First-principles data

## YPSe4 [P-1], at 1 GPa
rVV10 results
lowest optical phonon frequency at Γ (imaginary shown as negative): 52.48 cm-1

## orthorhombic SrAuZn [Imma]
PET-OMat-S (machine-learned potential) results
K_0: 47 GPa